DFT results

Compound & Symmetry & System & expt. & Method & Remark & Result \\
\hline
Al$_{2}$BCoZr$_{3}$ & Fd$\bar{3}$m & - & - & PBE & - & largest local spin magnetic moment μ$_{spin}$ 0.000 μ_B \\
InGaPSb & Pmm2 & -1.6% biaxial strain in the (001) plane & - & PET-OMAD-S+D3(BJ) (machine-learned potential) & without LO-TO splitting & highest optical phonon frequency at Γ 320 1/cm \\
Mg$_{3}$Pd & Pm$\bar{3}$m & - & - & PBEsol & - & bulk modulus B 67 GPa \\
Ni4SiGe3 & Pm & - & - & r²SCAN & - & average DOS within approximately ±0.2 eV of the Fermi level 0.270 states/eV per atom \\
CsKSnCl6 & P4/nmm & - & - & PBEsol & - & calculated density 3.201 g/cm3; nearest-neighbor distance averaged over all atoms 2.690 Å; lattice constant a 7.191 Å; c lattice constant 10.10 Å \\
AgBiBr$_{6}$Cs$_{2}$ & Fm$\bar{3}$m & - & bulk modulus 27.3 GPa & PBEsol & - & bulk modulus B 27 GPa \\
CrO$_{6}$ScSr$_{3}$ & R$\bar{3}$c & - & - & PBE+U & - & largest local spin magnetic moment μ$_{spin}$ 2.880 μ_B \\
AgBr$_{8}$In$_{2}$Rb & P$\bar{1}$ & under 1 GPa & - & HSE06@PBE & - & calculated lowest direct band-gap energy E$_{dir}$ 2.002 eV \\
MgO$_{3}$Si & C2/m & (001) in-plane biaxial strain of +2%, no out-of-plane cell relaxation & - & rigid-ion Morse (force field) & - & elastic strain energy 10.13 meV per atom; ⟨σ$_{∥}$⟩ (tension positive) 7.952 GPa \\
NbO$_{6}$Pb$_{2}$Sn & P4/mmm & - & - & PET-OMat-S (machine-learned potential) & - & cell volume per atom 14.2 Å^3/atom \\
alpha′-Ag$_{3}$In & Pm$\bar{3}$m & under 5 GPa & - & PBEsol & without LO-TO splitting & highest optical phonon frequency at Γ 176 1/cm \\
MoN$_{4}$Ti$_{2}$Zr & R3m & under 3 GPa & - & PBE & - & calculated band gap E$_{g}$ 0.00 eV \\
GeO$_{6}$Sr$_{2}$Zr & Fm$\bar{3}$m & - & - & LDA & doubtful & hole eff. mass (directional harmonic avg.) 1.171 mₑ \\
CN$_{7}$Ta$_{4}$Ti$_{4}$ & Amm2 & - & - & PBE & - & calculated band gap E$_{g}$ 0.00 eV \\
AlB$_{3}$N$_{2}$P$_{2}$ & Pmm2 & - & - & r2SCAN+rVV10 & - & conduction-band effective mass 0.48 mₑ \\
Sb2Te3 & - & sheet & - & PBEsol & - & conduction-band effective mass 0.09 mₑ \\